orthorhombic Cu2ScSi (#63), point defect Sb(Si), 1 out of 8
functional: DFT-HSE06
remark: doubtful: it includes the strain energy of another functional's geometry
substitution energy: 0.07 eV

triclinic CsHIF7 (#2), point defect K(Cs), 1 out of 4
functional: DFT (LDA)
remark: doubtful: it includes the strain energy of another functional's geometry
substitution energy: 0.35 eV

La2Cu3MnGe4 (C222), Si substituting for Ge (site 1 of 3), 1 in 12
functional: DFT-r2SCAN
substitution energy: 0.03 eV

TaFeAs (Pnma), Mo substituting for Ta, 1 in 8
functional: DFT-r2SCAN
substitution energy: 0.89 eV

LiNbO3-type zinc metastannate, B replacing Zn, substituted fraction x = 1/8
functional: DFT-HSE06
substitution energy: 0.54 eV

tetragonal NbSr6O8 (#139), point defect S(O) (6-fold site), 1 out of 16
functional: SevenNet-l3i5 (machine-learned potential)
substitution energy: 2.80 eV

L12 Pt3Ti, point defect As(Pt), 1 out of 24
functional: r²SCAN+rVV10
substitution energy: 2.68 eV

tetragonal AlGa6La (#123), point defect Hg(Ga) (next to 2 Al and 3 Ga), 1 out of 24
functional: WC
remark: doubtful: it includes the strain energy of another functional's geometry
substitution energy: -0.62 eV

ScIn4N5 (Cm), Si substituting for In (site 4 of 4), 1 in 12
functional: DFT-r2SCAN
substitution energy: -2.01 eV

trigonal Ti2NbSiC4 (#156), point defect B(C) (next to 3 Si and 1 Ti), 1 out of 16
functional: r²SCAN+SOC
remark: doubtful: it includes the strain energy of another functional's geometry
substitution energy: 0.91 eV

tetragonal InPt6Cr (#123), point defect Mn(Cr), 1 out of 4
functional: BEEF-vdW
remark: doubtful: it includes the strain energy of another functional's geometry
substitution energy: -0.57 eV

LT-PtTiGe, point defect Lu(Pt), 1 out of 8
functional: r²SCAN+D3(BJ)-ATM
substitution energy: 1.87 eV